Hf diffusion along the coincidence interface of Cu(111) with bcc Ta(110) (CSL-type match of 14:10 surface cells, in-plane rotation 10.2°, Ta strain 3.1% and -2.7%) was studied in r2SCAN (remark: this method missed its lab check; an idealized interface), where its segregation energy, E_seg, with respect to the most stable bulk site in Cu (negative for attraction) equals -0.42 eV. Within r2SCAN, Sn diffusion along the coincidence interface of Cu(111) with Ti-terminated TiN(111) (matched at 4:3 surface cells, rotated by 30°, TiN strained by -2.4% and -2.4%) (remark: this method missed its lab check; an idealized interface) is found to have a segregation energy, E_seg, with respect to the most stable bulk site in Cu (negative for attraction) of -0.36 eV. Co diffusion along the Σ13 (320)[001] symmetric tilt grain boundary in fcc Cu was studied in r2SCAN (remark: this method missed its lab check), where its segregation energy, E_seg, with respect to the most stable bulk site in Cu (negative for attraction) equals -0.01 eV. Within r2SCAN, Hf transport along the coincidence interface of Cu(111) with TaN(0001) of WC type, Ta-terminated (surface cell ratio 4:3, misorientation 30°, ε1 = -0.6% and ε2 = -0.6% in TaN) (remark: this method missed its lab check; an idealized interface) is found to have a segregation energy, E_seg, with respect to the most stable bulk site in Cu (negative for attraction) of -0.16 eV.